Task: estimate the HSE06 on r2SCAN+rVV10 geometries result for perovskite-phase BaTiO3 with Bi occupying 1 of the Ba sites and Sc occupying 1 of the Ti sites in 8 formula units (one SQS realization, zero-stress geometry, s.g. R3m) (remark: not checked against measurements).
Answer: calculated band gap 4.13 eV

Q: What does HSE06 on r2SCAN+rVV10 geometries give for the polar Pca2₁ phase of ZrO2 with 6.25 cat.% Nd and compensating vacancies on 1.56% of O sites ((001) thin film, in-plane biaxial strain 0%, one Zr30Nd2O63 quasirandom supercell, homogeneous ferroelectric switching with the path passing through the tetragonal polymorph) (remark: 4f levels left out)?
A: The calculated band gap (at the transition state) is 5.02 eV.

Task: estimate the HSE06 on r2SCAN+rVV10 geometries result for GaN in the NaCl (B1) structure containing 2.08% lithium and 4.17% silicon on the metal sites (fully relaxed Ga45Si2LiN48 supercell, one special quasi-random structure) (remark: this method missed its lab check).
Answer: calculated band gap (counting any defect levels) 1.98 eV

Task: estimate the HSE06 on r2SCAN+rVV10 geometries result for AbA BcB-stacked Janus bilayer WSSe (Se-W-S/S-W-Se) (vertical pressure P_z = 1 GPa, site labels in bottom-up order, uppercase anions) (remark: not checked against measurements).
Answer: calculated band gap 1.54 eV

Task: estimate the HSE06 on r2SCAN+rVV10 geometries result for perovskite BaTiO3 with 4 K for Ba and 4 Nb for Ti per 8 formula units (one quasi-random supercell, relaxed to zero stress, SG Cc) (remark: not checked against measurements).
Answer: calculated band gap 3.06 eV

Task: estimate the DFT-LDA result for a bilayer van der Waals heterostructure of MgBr2 on ZrSe2 in the antiparallel AbC BaC configuration (sites labeled bottom to top, uppercase for anions and lowercase for cations, strained to the same lattice parameter) (remark: not checked against measurements).
Answer: calculated band gap 0.30 eV

Task: estimate the HSE06 on r2SCAN+rVV10 geometries result for La:HfO2 in the antipolar Pbca phase, 12.5 cation% La, with compensating V_O on 3.12% of O sites (epitaxial constraint: polar phase (001), biaxial strain +2%, orientation of lowest energy for this phase, 1 SQS, Hf28La4O62) (remark: not checked against measurements).
Answer: calculated band gap (counting any defect levels) 5.40 eV

Q: What does HSE06 on r2SCAN+rVV10 geometries give for lithium- and aluminum-codoped wurtzite ZnO, with 4.17% and 4.17% of cation sites occupied, respectively (zero external stress, single Zn44Li2Al2O48 SQS cell, lowest-lying free (unconstrained) switching path found, 48-f.u. cell)?
A: The calculated band gap (at the transition state) is 2.64 eV.

Q: What does r2SCAN+rVV10 give for parallel-stacked bilayer MoSi2N4 (AbBcBbA BcCaCcB) (vertical pressure P_z = 1 GPa, site labels in bottom-up order, uppercase anions) (remark: not checked against measurements)?
A: The calculated band gap is 1.72 eV.

Q: What does HSE06 hybrid DFT give for HfO2 in the monoclinic P21/c phase with cation-site fractions of 6.25% Al and 6.25% Gd and a compensating O-site vacancy fraction of 3.12% (fully relaxed Hf28Al2Gd2O62 supercell, one special quasi-random structure) (remark: not checked against measurements; 4f levels left out)?
A: The calculated band gap (counting any defect levels) is 5.46 eV.

Q: What does DFT (PBEsol) give for ZrO2 in the tetragonal P42/nmc structure with Sc replacing 12.5% of the cations, charge-balanced by vacancies on 3.12% of the O sites (epitaxial constraint: polar phase (001), biaxial strain 0%, orientation of lowest energy for this phase, 1 SQS, Zr28Sc4O62) (remark: not checked against measurements)?
A: The calculated band gap (counting any defect levels) is 4.01 eV.

Q: What does HSE06 on r2SCAN+rVV10 geometries give for Ho-doped monoclinic Hf0.5Zr0.5O2 (P21/c) with Ho on 6.25% of cation sites and charge-compensating vacancies on 1.56% of O sites (fully relaxed Hf15Zr15Ho2O63 supercell, one special quasi-random structure) (remark: not checked against measurements; 4f levels left out)?
A: The calculated band gap (counting any defect levels) is 5.24 eV.

Task: estimate the r2SCAN meta-GGA result for Pca2₁ ZrO2 with Y on 6.25% and Nb on 6.25% of the cation sites (epitaxial constraint: polar phase (001), biaxial strain +2%, orientation of lowest energy for this phase, 1 SQS, Zr28Y2Nb2O64) (remark: not checked against measurements).
Answer: calculated band gap (counting any defect levels) 3.66 eV

Q: What does HSE06 on r2SCAN+rVV10 geometries give for Pca2₁ ZrO2 with Zn on 6.25% and Mo on 6.25% of the cation sites (zero stress, single Zr28Zn2Mo2O64 SQS, homogeneous polarization switching via the tetragonal phase) (remark: the tetragonal structure is distorted)?
A: The calculated band gap (at the transition state) is 3.44 eV.

Task: estimate the HSE06 on r2SCAN+rVV10 geometries result for tetragonal (P42/nmc) HfO2 with Lu on 6.25% of the cation sites and compensating vacancies on 1.56% of the O sites (clamped to the polar phase's (111) plane at 0% biaxial strain, in its own lowest orientation, one quasi-random Hf30Lu2O63 cell) (remark: not checked against measurements).
Answer: calculated band gap (counting any defect levels) 6.04 eV

Q: What does r2SCAN meta-GGA give for Be-doped layered hexagonal ZnO (8.33% of cation sites, layers held flat) (pinned to the wurtzite polymorph's (0001) surface mesh, biaxial in-plane strain of -2%, cation disorder from a single Zn44Be4O48 SQS) (remark: the same calculation in HSE06 missed its lab check)?
A: The calculated band gap (counting any defect levels) is 1.54 eV.

Task: estimate the HSE06 on r2SCAN+rVV10 geometries result for HfO2:Ti (Pca2₁, Ti on 12.5% of cation sites) (epitaxial constraint: polar phase (001), biaxial strain 0%, orientation of lowest energy for this phase, 1 SQS, Hf28Ti4O64) (remark: not checked against measurements).
Answer: calculated band gap (counting any defect levels) 4.59 eV

Task: estimate the HSE06 on r2SCAN+rVV10 geometries result for Zn:Hf0.5Zr0.5O2 in the antipolar Pbca phase, 3.12 cation% Zn, with compensating V_O on 1.56% of O sites (epitaxial constraint: polar phase (111), biaxial strain +2%, orientation of lowest energy for this phase, 1 SQS, Zr16Hf15ZnO63) (remark: not checked against measurements).
Answer: calculated band gap (counting any defect levels) 5.22 eV

Task: estimate the HSE06 on r2SCAN+rVV10 geometries result for polar orthorhombic (Pca21) ZrO2 with Sr on 6.25% of the cation sites and Nb on 12.5% of the cation sites (stress-free, one quasi-random Zr26Nb4Sr2O64 cell, lowest unconstrained path found for polarization reversal in 32 formula units).
Answer: calculated band gap (at the transition state) 4.61 eV

Task: estimate the HSE06 on r2SCAN+rVV10 geometries result for polar orthorhombic (Pca21) Hf0.75Zr0.25O2 with Sc on 12.5% of the cation sites and compensating vacancies on 3.12% of the O sites (stress-free, one quasi-random Hf21Zr7Sc4O62 cell, uniform polarization reversal with oxygen crossing the cation planes, through Pbcm).
Answer: calculated band gap (at the transition state) 4.65 eV

Task: estimate the HSE06 on r2SCAN+rVV10 geometries result for magnesium- and silicon-codoped wurtzite AlN, with 8.33% and 8.33% of cation sites occupied, respectively ((0001) film, ε_xx = ε_yy = -1%, single SQS cell (Al40Mg4Si4N48), lowest unconstrained switching pathway found, 48 f.u. switched).
Answer: calculated band gap (at the transition state) 4.68 eV

Q: What does HSE06 on r2SCAN+rVV10 geometries give for Pca2₁ ZrO2 with Ca on 6.25% and W on 6.25% of the cation sites (stress-free, one SQS (Zr28Ca2W2O64), homogeneous switching, polar layers become spacers and spacers become polar)?
A: The calculated band gap (at the transition state) is 4.07 eV.

Q: What does HSE06 on r2SCAN+rVV10 geometries give for Si-doped wurtzite ZnO with Si on 4.17% of cation sites and charge-compensating vacancies on 4.17% of cation sites (fully relaxed Zn44Si2O48 supercell, one special quasi-random structure) (remark: this method missed its lab check)?
A: The calculated band gap (counting any defect levels) is 2.45 eV.

Task: estimate the HSE06 on r2SCAN+rVV10 geometries result for non-polar orthorhombic (Pbcn) HfO2 with Ba on 6.25% of the cation sites and W on 6.25% of the cation sites (stress-free, one quasi-random Hf28Ba2W2O64 cell) (remark: not checked against measurements).
Answer: calculated band gap (counting any defect levels) 4.24 eV